Computed values

When YFe2Ge2 (I4/mmm) is calculated with PBEsol+DMFT, the maximum PM-phase persistent d-shell moment is 0.637 μB, the instantaneous d-shell moment (maximum over sites) is 1.841 μB and the QP mass enhancement is 1.709.
When the neutral Se vacancy (V_Se) (site 2 of 4) in CrPSe4 (No. 2) (36-atom supercell) is calculated with PBEsol+DMFT, the maximum PM-phase persistent d-shell moment is 3.314 μB and the instantaneous d-shell moment (maximum over sites) is 3.516 μB.